Task: estimate the r2SCAN+rVV10 with HSE06 band edges result for orthorhombic Sn2S3 (001) grown on orthorhombic GaO2H (100).
Answer: band offset VBM(Sn2S3) − VBM(GaO2H) 2.91 eV and band offset CBM(Sn2S3) − CBM(GaO2H) -1.39 eV